{"formula": "Li + Be system (two neutral atoms in free space)", "case": "lowest-energy state found, zero impact parameter, as a function of c.m. collision energy", "xc": "scalar-relativistic CCSD(T)", "remark": "not checked against measurements", "distance of closest approach (at 1 eV) [Å]": 1.760, "distance of closest approach (at 3 eV) [Å]": 1.428, "distance of closest approach (at 10 eV) [Å]": 0.964, "distance of closest approach (at 30 eV) [Å]": 0.629, "distance of closest approach (at 100 eV) [Å]": 0.3992, "distance of closest approach (at 300 eV) [Å]": 0.2315}